formula	space group	system	functional	remark	result
Cd2SSe	R-3m	-	PBE	doubtful	density of states within about 0.2 eV of the Fermi level 0.105 states/eV per atom
HfNb3N4	Pmm2	-	LDA	-	density of states within about 0.2 eV of the Fermi level 0.354 states/eV per atom
Cr2NF2Cl	Pmmm	-	PBEsol	-	density of states within about 0.2 eV of the Fermi level 0.410 states/eV per atom; spin polarisation near the Fermi level 30.15 %; largest spin moment on one atom 2.161 μB
Ta2CN	P-6m2	-1.2% uniaxial strain along [0001]	PBE	-	density of states within about 0.2 eV of the Fermi level 0.515 states/eV per atom; mean Fermi velocity 3.945 10⁵ m/s; energy relative to the unstrained cell 3.982 meV/atom; uniaxial stress, positive in tension -9.460 GPa